First-principles data

Compound	System	Method	Result
third transition state in the aqueous cleavage of the Ge-Ge bond of Ge(OH)3-GeH3 (a cluster model of germanium) by HF with H3O⁺	3 further explicit waters, etchant at 1 mol/L, its parts already together, associative path; at this point: H transfer	B3LYP-D4/C-PCM	Ge-Ge distance (bond to the leaving group) 4.173 Å; magnitude of the imaginary frequency 667 cm-1
the first transition state in the aqueous oxidation of the Ge-Ge bond of Ge(GeH3)2(OH)-GeH3 (a cluster model of germanium) by H2O2 with NH3	3 further explicit waters, etchant at 1 mol/L, its parts already together, multistep oxidation; at this point: Ge-O forms and H transfer	B3LYP-D4/C-PCM	Ge-Ge distance (bond to the leaving group) 2.444 Å; magnitude of the imaginary frequency 631 cm-1; Ge-O distance (forming bond) 2.564 Å; angle between the forming bond and the bond to the leaving group 84 degrees
second intermediate in the aqueous cleavage of the Ge-Ge bond of Ge(OH)F2-GeH3 (a cluster model of germanium) by F⁻	3 further explicit waters, etchant at 1 mol/L, associative path; at this point: with the bond broken and a new group on the center	B3LYP-D4/C-PCM	Ge-Ge distance (bond to the leaving group) 4.405 Å
intermediate in the aqueous cleavage of the Ge-Ge bond of Ge(OGeH3)(GeH3)2-GeH3 (a cluster model of germanium under its native oxide) by F⁻	3 further explicit waters, etchant at 1 mol/L, direct path with no adduct; at this point: with the bond broken and a new group on the center	B3LYP-D4/C-PCM	Ge-Ge distance (bond to the leaving group) 4.065 Å; Ge-F distance (new bond) 1.828 Å; angle between the new bond and the bond to the leaving group 161 degrees
intermediate in the aqueous cleavage of the Ge-Ge bond of GeH2(GeH3)-GeH3 (a cluster model of germanium) by F⁻	1 further explicit water, etchant at 1 mol/L, direct path with no adduct; at this point: with the bond broken and a new group on the center	B3LYP-D4/C-PCM	Ge-Ge distance (bond to the leaving group) 3.604 Å; Ge-F distance (new bond) 1.916 Å; angle between the new bond and the bond to the leaving group 171 degrees
the intermediate in the aqueous cleavage of the Ge-Ge bond of GeH-Ge at a corner of a ten-atom cage cut from germanium and capped with H, as on a (111) face (a cluster model of germanium) by F⁻	3 further explicit waters, etchant at 1 mol/L, direct path with no adduct; at this point: with the bond broken and a new group on the center	B3LYP-D4/C-PCM	Ge-Ge distance (bond to the leaving group) 3.574 Å; Ge-F distance (new bond) 1.968 Å; angle between the new bond and the bond to the leaving group 168 degrees
first transition state in the aqueous cleavage of the Ge-Ge bond of Ge(OH)2-Ge on an edge of a ten-atom cage cut from germanium and capped with H, as on a (100) face (a cluster model of germanium) by OH⁻	3 further explicit waters, etchant at 1 mol/L, associative path; at this point: Ge-O forms	B3LYP-D4/C-PCM	Ge-Ge distance (bond to the leaving group) 2.452 Å; magnitude of the imaginary frequency 56 cm-1; Ge-O distance (forming bond) 2.879 Å; angle between the forming bond and the bond to the leaving group 87 degrees
first intermediate in the aqueous cleavage of the Ge-Ge bond of Ge(GeH3)(OH)2-GeH3 (a cluster model of germanium) by F⁻	6 further explicit waters, etchant at 1 mol/L, associative path; at this point: adduct	B3LYP-D4/C-PCM	Ge-Ge distance (bond to the leaving group) 2.443 Å; Ge-F distance (new bond) 2.149 Å; angle between the new bond and the bond to the leaving group 87 degrees